According to DFT-r2SCAN, Ga6PAs5 (P3m1) (+1.2% biaxial strain in the (10-10) plane) has an effective mass of electrons of 0.06 m₀.

According to DFT-PBEsol, ordered Al2Hf0.5Ti0.5O5 (Amm2, orthorhombic) (under biaxial strain of -2.4% in the (001) plane) has an effective mass of electrons of 4.53 m₀.

According to PBEsol+U, chalcopyrite zinc silicon arsenide (I-42d, tetragonal) (under biaxial strain of -3% in the (100) plane) has an effective mass of electrons of 0.34 m₀.

According to DFT-PBEsol, Cu2CdSnO4 (C2/m) (-1% biaxial strain in the (001) plane) (remark: doubtful: the gap is so narrow that the bands may be inverted) has an effective mass of electrons of 0.48 m₀.

According to DFT-PBE, hexagonal cadmium sulphide has an effective mass of electrons of 0.12 m₀. As measured, it has an electron mass of 0.21 m_e (average weighted mass).

At the DFT-PBE level, YLa5O9 (P3m1, trigonal) (remark: doubtful) shows an effective mass of electrons of 1.87 m₀.

According to DFT-PBE, ordered Hf0.5Zr0.5O2 (Pc, monoclinic) (at p = 3 GPa) has an effective mass of electrons of 1.46 m₀.

At the revTPSS level, HfGeO4 (hafnium germanate) (R-3m, rhombohedral) shows an effective mass of electrons of 0.35 m₀.

According to DFT-r2SCAN, AlGaZnSe4 (I-4, tetragonal) has an effective mass of electrons of 0.19 m₀.

According to MS2, ordered HfGe0.5Si0.5O4 (I-4, tetragonal) has an effective mass of electrons of 1.30 m₀.

According to DFT-PBEsol, ordered MgS0.8Se0.2 (I-4m2, tetragonal) has an effective mass of electrons of 0.24 m₀.

According to DFT-PBEsol, ZnSO4 (F-43m) (at 3 GPa) has an effective mass of electrons of 0.52 m₀.

At the DFT (LDA) level, ordered ScGa0.5Al0.5O3 (P-6m2, hexagonal) shows an effective mass of electrons of 0.58 m₀.

According to PBE+SOC, Al3SbAs2 (P3m1, trigonal) has an effective mass of electrons of 0.10 m₀.

At the DFT-PBEsol level, BaSrHf2O6 (P4/mmm) (on the lattice of BaSrTi2O6) shows an effective mass of electrons of 0.41 m₀.

At the DFT-r2SCAN level, Pb3HfTiO7 (I4mm) shows an effective mass of electrons of 0.83 m₀.

At the DFT-r2SCAN level, spinel CdY2S4 (Fd-3m, cubic) (+1% biaxial strain in (001), no Poisson relaxation) shows an effective mass of electrons of 0.26 m₀.

At the DFT-PBEsol level, Hf2LaKO6 (Amm2, orthorhombic) shows an effective mass of electrons of 0.68 m₀.

According to DFT-r2SCAN, TiSnSr2O6 (P4/mmm, tetragonal) (remark: doubtful) has an effective mass of electrons of 0.70 m₀.

According to DFT-PBEsol, LaYAl2O6 (I-42m) (+2% biaxial strain in the (100) plane) has an effective mass of electrons of 0.65 m₀.

At the DFT-PBE level, rhombohedral bismuth ferrite (R3c, rhombohedral) (+1.5% biaxial strain in (0001), no Poisson relaxation) (remark: doubtful) shows an effective mass of electrons of 7.54 m₀.

According to DFT-PBEsol, a two-dimensional structure of ordered GeS0.5Se0.5 (both in-plane lattice constants changed by -2%) (remark: doubtful) has an effective mass of electrons of 0.17 m₀.

At the revTPSS level, GaSc3O6 (R3, rhombohedral) shows an effective mass of electrons of 1.77 m₀.

At the DFT-r2SCAN level, Na6SiWO8 (P2) (+1% biaxial strain in the (100) plane) shows an effective mass of electrons of 3.73 m₀.

At the r²SCAN+rVV10 level, MgPbCs2Br6 (Pmm2, orthorhombic) shows an effective mass of electrons of 0.23 m₀.

At the DFT-r2SCAN level, VTa3N4O4 (Cm, monoclinic) shows an effective mass of electrons of 1.17 m₀.

According to DFT (LDA), Pb2TiHfO6 (P4/mmm) (remark: doubtful) has an effective mass of electrons of 0.70 m₀.

According to DFT-r2SCAN, ordered Ba0.5Sr0.5ZrO3 (P4/mmm, tetragonal) has an effective mass of electrons of 0.51 m₀.

According to DFT (LDA), ordered Ga0.5Al1.5O3 (Cm, monoclinic) has an effective mass of electrons of 0.34 m₀.

According to GLLB-SC, Al8Se5S3 (Pm) (+0.8% biaxial strain in the (001) plane) (remark: doubtful) has an effective mass of electrons of 0.50 m₀.

According to DFT-PBEsol, ordered Ge0.25Si0.75O2 (Pmmm, orthorhombic) (under biaxial strain of +2.4% in the (001) plane) has an effective mass of electrons of 0.37 m₀.

At the vdW-DF-cx level, SnZr3Ba4O12 (P4/mmm, tetragonal) shows an effective mass of electrons of 0.58 m₀.